MgGa₂Te₂Se₂ in P1 | r2SCAN+rVV10 and r2SCAN (remark: signs depend on the cell's orientation) | piezoelectric modulus e31: -0.01 C m⁻² | piezoelectric modulus e32: 0.01 C m⁻² | piezoelectric modulus e33: 0.00 C m⁻² | piezoelectric modulus e34: 0.05 C m⁻² | piezoelectric modulus e35: 0.02 C m⁻² | piezoelectric modulus e36: -0.14 C m⁻²
AgGaTeS in Cc | r2SCAN+rVV10 and r2SCAN (remark: signs depend on the cell's orientation) | piezoelectric modulus e31: 0.08 C m⁻² | piezoelectric modulus e32: -0.02 C m⁻² | piezoelectric modulus e33: 0.04 C m⁻² | piezoelectric modulus e35: 0.11 C m⁻²
SrZn(AsO₄)(OH) in P2₁2₁2₁ | r²SCAN (remark: signs depend on the cell's orientation) | piezoelectric modulus e14: -0.26 C m⁻² | piezoelectric modulus e25: -0.09 C m⁻² | piezoelectric modulus e36: -0.19 C m⁻²
HgCd₂SeS₂ in Cmc2₁ | r2SCAN+rVV10 and r2SCAN (remark: signs depend on the cell's orientation) | piezoelectric modulus e15: 0.24 C m⁻² | piezoelectric modulus e24: 0.23 C m⁻² | piezoelectric modulus e31: 0.26 C m⁻² | piezoelectric modulus e32: 0.21 C m⁻² | piezoelectric modulus e33: -0.43 C m⁻²
La₂MgZnSe₅ in Cmc2₁ | r²SCAN (remark: signs depend on the cell's orientation) | piezoelectric modulus e15: 0.03 C m⁻² | piezoelectric modulus e24: 0.12 C m⁻² | piezoelectric modulus e31: 0.08 C m⁻² | piezoelectric modulus e32: 0.35 C m⁻² | piezoelectric modulus e33: 0.09 C m⁻²
Ba₈Bi₄O₁₇ in P1 | r²SCAN (remark: signs depend on the cell's orientation) | piezoelectric modulus e21: -0.10 C m⁻² | piezoelectric modulus e22: 0.02 C m⁻² | piezoelectric modulus e23: -0.02 C m⁻² | piezoelectric modulus e24: 0.01 C m⁻² | piezoelectric modulus e25: -0.06 C m⁻² | piezoelectric modulus e26: 0.20 C m⁻²
La₆Al₂GeS₁₄ in P3 | r²SCAN (remark: signs depend on the cell's orientation) | piezoelectric modulus e11: -0.04 C m⁻² | piezoelectric modulus e14: -0.03 C m⁻² | piezoelectric modulus e15: -0.16 C m⁻² | piezoelectric modulus e22: -0.03 C m⁻² | piezoelectric modulus e31: -0.42 C m⁻² | piezoelectric modulus e33: 0.47 C m⁻²
Na₂Ca₂(CO₃)₃ in Amm2 | r²SCAN (remark: signs depend on the cell's orientation) | piezoelectric modulus e15: 0.09 C m⁻² | piezoelectric modulus e24: 0.10 C m⁻² | piezoelectric modulus e31: 0.10 C m⁻² | piezoelectric modulus e32: 0.14 C m⁻² | piezoelectric modulus e33: -0.10 C m⁻²
Ga₂Te₂Se in Cc | r2SCAN+rVV10 and r2SCAN (remark: signs depend on the cell's orientation) | piezoelectric modulus e11: 0.19 C m⁻² | piezoelectric modulus e12: 0.12 C m⁻² | piezoelectric modulus e13: -0.10 C m⁻² | piezoelectric modulus e15: 0.05 C m⁻² | piezoelectric modulus e24: 0.13 C m⁻² | piezoelectric modulus e26: -0.04 C m⁻²
MgZn₂MnS₄ in I4̄2m | r2SCAN and HSE06 (remark: signs depend on the cell's orientation) | piezoelectric modulus e14: -0.21 C m⁻² | piezoelectric modulus e36: -0.15 C m⁻²
calcium hexaaluminate in P6₃mc | r²SCAN (remark: signs depend on the cell's orientation) | piezoelectric modulus e15: -0.30 C m⁻² | piezoelectric modulus e31: -0.07 C m⁻² | piezoelectric modulus e33: 0.84 C m⁻²
Gd2MoO6 in I-42m | r2SCAN and HSE06 (remark: signs depend on the cell's orientation) | piezoelectric modulus e14: -0.76 C m⁻² | piezoelectric modulus e36: -0.19 C m⁻²
Ni2Mo3O8 in P63mc | r2SCAN+U and HSE06 (remark: signs depend on the cell's orientation) | piezoelectric modulus e15: 0.55 C m⁻² | piezoelectric modulus e31: 0.21 C m⁻² | piezoelectric modulus e33: 0.18 C m⁻²
barium indate in I4̄2m | r²SCAN (remark: signs depend on the cell's orientation) | piezoelectric modulus e14: 0.97 C m⁻² | piezoelectric modulus e36: 0.84 C m⁻²
NbIrSe₄ in Cm | r2SCAN+rVV10 and r2SCAN (remark: signs depend on the cell's orientation) | piezoelectric modulus e31: 0.06 C m⁻² | piezoelectric modulus e32: 0.10 C m⁻² | piezoelectric modulus e33: -0.01 C m⁻² | piezoelectric modulus e35: 0.15 C m⁻²
lithium tartrate in C222₁ | r2SCAN+rVV10 and r2SCAN (remark: signs depend on the cell's orientation) | piezoelectric modulus e14: 0.09 C m⁻² | piezoelectric modulus e25: -0.05 C m⁻² | piezoelectric modulus e36: -0.04 C m⁻²
Bi₃CoO₇ in Ama2 | r2SCAN+U (remark: signs depend on the cell's orientation) | piezoelectric modulus e15: 0.51 C m⁻² | piezoelectric modulus e24: 0.42 C m⁻² | piezoelectric modulus e31: 0.26 C m⁻² | piezoelectric modulus e32: 0.55 C m⁻² | piezoelectric modulus e33: 0.31 C m⁻²
CuAlTeS in I2₁2₁2₁ | r²SCAN (remark: signs depend on the cell's orientation) | piezoelectric modulus e14: -0.04 C m⁻² | piezoelectric modulus e25: -0.02 C m⁻² | piezoelectric modulus e36: -0.03 C m⁻²
Cu2ZnSiSe4 in I-4 | r²SCAN (remark: signs depend on the cell's orientation) | piezoelectric modulus e14: -0.06 C m⁻² | piezoelectric modulus e15: 0.00 C m⁻² | piezoelectric modulus e31: -0.03 C m⁻² | piezoelectric modulus e36: -0.01 C m⁻²
Ba₃Fe₂TiO₉ in P6₃mc | r2SCAN+U and HSE06 (remark: signs depend on the cell's orientation) | piezoelectric modulus e15: -0.05 C m⁻² | piezoelectric modulus e31: -0.50 C m⁻² | piezoelectric modulus e33: -1.82 C m⁻²
In₃GaP₄ in P4̄3m | r²SCAN (remark: signs depend on the cell's orientation) | piezoelectric modulus e14: -0.04 C m⁻²
K3BiO3 in I-43m | r²SCAN (remark: signs depend on the cell's orientation) | piezoelectric modulus e14: -0.01 C m⁻²
Cu2MnGeS4 in Pmn21 | r2SCAN and PBEsol+U (remark: signs depend on the cell's orientation) | piezoelectric modulus e15: -0.04 C m⁻² | piezoelectric modulus e24: -0.07 C m⁻² | piezoelectric modulus e31: -0.14 C m⁻² | piezoelectric modulus e32: -0.13 C m⁻² | piezoelectric modulus e33: 0.23 C m⁻²
NaI₃O₈ in P4̄ | r²SCAN (remark: signs depend on the cell's orientation) | piezoelectric modulus e14: -0.57 C m⁻² | piezoelectric modulus e15: -0.22 C m⁻² | piezoelectric modulus e31: -0.50 C m⁻² | piezoelectric modulus e36: -0.36 C m⁻²